Simulation summary

The V_{Te}× defect (next to 3 Cu and 1 In) in copper indium telluride (No. 160) (supercell of 28 atoms) was studied in DFT-HSE06, where its density of states within about 0.4 eV of the Fermi level equals 0.024 states/eV per atom.